r2SCAN+U gives orthorhombic HgMnO$_{3}$ (Pnma) a magnetic moment per atom of 0.60 Bohr magnetons per atom. r2SCAN+rVV10 gives monoclinic LaMoBO$_{6}$ (P2$_{1}$) a magnetic moment per atom of 0.00 Bohr magnetons per atom.